Calculated properties

HSE06 predicts that Sn$_{3}$Ge$_{7}$Si$_{2}$ (Cm) (remark: doubtful: the average over energy may be far from the value at the Fermi level itself, and can even change the other way) has an average DOS within approximately ±0.4 eV of the Fermi level of 0.013 states/eV per atom. r²SCAN predicts that the (100) LaSc$_{2}$Ga$_{4}$ surface (Immm) (6.1 Å film) has an average distance from each atom to its closest neighbor of 2.671 angstrom, a film thickness measured between the outermost atomic centers of 4.257 angstrom and a minimum interatomic distance of 2.380 angstrom. PBEsol predicts that N$_{\mathrm{O}}$ in Nb$_{2}$O$_{2}$F$_{3}$ (C2/c) (1 in 8) has an average DOS within approximately ±0.4 eV of the Fermi level of 0.341 states/eV per atom. r²SCAN predicts that the (10-10) surface of Y3PtAl3Si2 (P-62m) (11.8 Å film) has a calculated VBM–CBM gap of 0.00 eV. HSE06 gives Au$_{\mathrm{Ge}}$ in Ge$_{2}$As$_{2}$Te$_{5}$ (P$\bar{3}$m1) (1 in 8) a calculated largest eigenvalue gap in the neighborhood of the Fermi level of 0.378 eV and a calculated HOMO-LUMO energy gap ΔE$_{HL}$ of 0.000 eV. vdW-DF-cx predicts that the (001) In$_{2}$HfO$_{5}$ surface (Cmcm) (16.1 Å film) has an electron affinity χ of 3.95 eV. HSE06 predicts that Fr$_{2}$MgH$_{4}$ (I4/mmm) has a calculated largest eigenvalue gap in the neighborhood of the Fermi level of 3.702 eV and a calculated HOMO-LUMO energy gap ΔE$_{HL}$ of 3.702 eV. PBEsol gives the (110) Ti$_{3}$AuAl$_{2}$ surface (P4/mmm) (8.0 Å film) an average DOS within approximately ±0.2 eV of the Fermi level of 1.226 states/eV per atom. HSE06 gives AlB$_{3}$N$_{4}$ (R3m) a calculated E$_{g}$ (direct) of 5.475 eV. PBEsol gives neutral H$_{\mathrm{i}}$ in K$_{2}$GeCl$_{6}$ (I4/m) (36-atom cell, from the pure elements) a formation energy of 0.60 eV. BEEF-vdW predicts that ordered Zr$_{0.625}$Ti$_{0.375}$N (P2/m) has an average DOS within approximately ±0.4 eV of the Fermi level of 0.393 states/eV per atom. vdW-DF2 predicts that Cu$_{\mathrm{Zn}}$ in BeZnSi$_{2}$P$_{4}$ (I$\bar{4}$) (1 in 4) has a substitutional energy of 0.96 eV.